First-principles data

CsCu3O2 (space group P-3m1) | HSE06 | calculated band gap 2.84 eV
rhombohedral SrPtF (space group R-3m), at the lattice parameters of BaPtF | PBEsol | calculated band gap 0.00 eV
CdI2-type silicon(IV) sulfide (space group P-3m1), [11-20] axis strained uniaxially by +2.25% | HSE06+D3(BJ) | calculated band gap 1.92 eV
tetragonal La₂Zn₂PSbO₂ (space group P4mm) | sX-LDA | calculated band gap 0.69 eV
hexagonal ScZrSnN (space group P-6m2), at the lattice parameters of ScTiSnN | LDA | calculated band gap 0.00 eV
Heusler TaRu₂Al | HSE06 (remark: doubtful) | calculated band gap 0.41 eV
Ga4Se3S (space group P63mc), +2.4% biaxial strain in the (0001) plane | rev-vdW-DF2 | calculated band gap 0.47 eV
monoclinic Sc₂SnSe₂S₂ (space group Cm) | HSE06 | calculated band gap 0.86 eV